Simulation summary

At the BEEF-vdW level, Sr2PbO4-type cadmium orthostannate shows a ΔH$_{f}$ of -1.34 eV/atom. At the LAK level, antifluorite potassium monoxide shows a ΔH$_{f}$ of -1.22 eV/atom. When it is measured, the formation enthalpy is -86.4 kcal/mol, or -1.25 eV/atom (anti-fluorite, 298 K).